Simulation summary

EAM (force field) predicts that α-TiPt (+1% biaxial strain in the (001) plane) has a minimum optical phonon frequency ω$_{min}$ at the Γ point (imaginary modes negative) of 53.80 1/cm.